DFT results

Crystal, Symmetry, System, Functional, Remark, Energy of formation [eV]
Co1 H3 Lu1, Cmcm, "neutral vacancy on the H sublattice (4-fold site), 30-atom host supercell, chemical potentials taken from the elemental phases", r2SCAN meta-GGA, -, 0.97
Mg2 Mo1 Pd9, P4/mmm, "neutral vacancy on the Mo sublattice, 48-atom host supercell, chemical potentials taken from the elemental phases", r2SCAN meta-GGA, -, 1.18
Mg1 O1 Sc2 Y1, P4/mmm, "neutral Sc self-interstitial, 30-atom host supercell, chemical potentials taken from the elemental phases", DFT (PBEsol), -, 3.73
Ag2 S1 Te1, Pc, "neutral vacancy on the Ag sublattice (next to 3 Ag, 1 S and 2 Te), 32-atom host supercell, chemical potentials taken from the elemental phases", optB88-vdW, doubtful: it includes the strain energy of another functional's geometry, 0.43
Cs1 Cu4 Se3, P4/mmm, "neutral vacancy on the Cu sublattice, 32-atom host supercell, chemical potentials taken from the elemental phases", HSE06 hybrid DFT, doubtful: it includes the strain energy of another functional's geometry, 0.92
Au2 Ba1 Ca1 Sb2, P-3m1, "neutral vacancy on the Ca sublattice, 24-atom host supercell, chemical potentials taken from the elemental phases", r2SCAN meta-GGA, -, 3.48
Pb7STe6, C2/m, "neutral S interstitial, 42-atom cell, from the pure elements", rVV10, doubtful: it includes the strain energy of another functional's geometry, 1.04
Al1 As4 In5 Sb2, P1, "neutral vacancy on the As sublattice (site 1 of 4), 24-atom host supercell, chemical potentials taken from the elemental phases", MS0, doubtful: it includes the strain energy of another functional's geometry, 2.24
Si3 Sn2, Cm, "neutral vacancy on the Si sublattice (site 2 of 6), 30-atom host supercell, Si-rich regime", r2SCAN meta-GGA, doubtful: a label or description may not fit the structure that was computed, 1.46
La1 Pd6 Sc1, P4/mmm, "neutral Sc antisite on the Pd site (next to 8 Pd and 4 Sc), 32-atom host supercell, chemical potentials taken from the elemental phases", r2SCAN meta-GGA, doubtful, -0.75
C1 Ge7, Imm2, "neutral vacancy on the Ge sublattice (site 5 of 7), 32-atom host supercell, C-rich regime", DFT (PBEsol), -, 2.38
Hg1 Pb1 Te4 Zn2, Pmm2, "neutral vacancy on the Te sublattice (next to 1 Hg, 1 Pb and 2 Zn), 32-atom host supercell, chemical potentials taken from the elemental phases", vdW-DF3-opt2, doubtful: it includes the strain energy of another functional's geometry, 0.84
B1 Fe6 Si2, P31m, "neutral vacancy on the Si sublattice, 27-atom host supercell, chemical potentials taken from the elemental phases", DFT (PBEsol), -, 2.86
Cu1 Pt2 Zn1, P4/mmm, "neutral Zn antisite on the Pt site, 32-atom host supercell, chemical potentials taken from the elemental phases", OFR2, doubtful: it includes the strain energy of another functional's geometry, -0.15
Ga2 Pd1 Pt1 Zr2, P-6m2, "neutral Pt antisite on the Zr site, 36-atom host supercell, chemical potentials taken from the elemental phases", DFT (PBEsol), doubtful, 1.14
SnGeSe4, Pc, "neutral Se-on-Sn antisite, 36-atom cell, from the pure elements", r2SCAN meta-GGA, -, 2.67